Calculated properties

InAl3N4 (Cm) was studied in r2SCAN, where its shear elastic modulus equals 103 GPa and its elastic modulus (E) equals 261 GPa. CuPt-ordered Ga2AsP (R3m) was studied in r2SCAN, where its shear elastic modulus equals 52 GPa and its elastic modulus (E) equals 129 GPa. Within r2SCAN, Zr4MgC3 (R-3m, No. 166) is found to have a shear elastic modulus of 83 GPa and an elastic modulus (E) of 203 GPa. Within r2SCAN, Ge5Te6 (P-31c) is found to have a shear elastic modulus of 16 GPa and an elastic modulus (E) of 39 GPa. Na2H4TeO6 (C2/c) was studied in r2SCAN+rVV10, where its shear elastic modulus equals 26 GPa and its elastic modulus (E) equals 64 GPa. Ag2ZnSiSe2S2 (C2) was studied in r2SCAN, where its shear elastic modulus equals 20 GPa and its elastic modulus (E) equals 53 GPa. Heusler SnZrCo2 was studied in r2SCAN, where its shear elastic modulus equals 87 GPa and its elastic modulus (E) equals 222 GPa. Within r2SCAN+rVV10, Cs2Se5 (P212121) is found to have a shear elastic modulus of 7 GPa and an elastic modulus (E) of 17 GPa. Mg2SbN3 (C2/m, No. 12) was studied in r2SCAN, where its shear elastic modulus equals 137 GPa and its elastic modulus (E) equals 323 GPa. W3Ta (Immm, No. 71) was studied in r2SCAN+rVV10, where its shear elastic modulus equals 135 GPa and its elastic modulus (E) equals 351 GPa. Ba2Cd3Bi4 (Cmce) was studied in r2SCAN, where its shear elastic modulus equals 17 GPa and its elastic modulus (E) equals 44 GPa. Within r2SCAN, Lu4Ba3O9 (R3, No. 146) is found to have a shear elastic modulus of 58 GPa and an elastic modulus (E) of 149 GPa. VZrO4 (P2/c, No. 13) was studied in r2SCAN+U, where its shear elastic modulus equals 100 GPa and its elastic modulus (E) equals 262 GPa. Zn3Au2Y (P6/mmm, No. 191) was studied in r2SCAN, where its shear elastic modulus equals 47 GPa and its elastic modulus (E) equals 124 GPa. Within r2SCAN, Ga6Co5 (Immm, No. 71) is found to have a shear elastic modulus of 79 GPa and an elastic modulus (E) of 201 GPa. Pa2CeO7 (Immm, No. 71) was studied in r2SCAN+rVV10, where its shear elastic modulus equals 85 GPa and its elastic modulus (E) equals 228 GPa.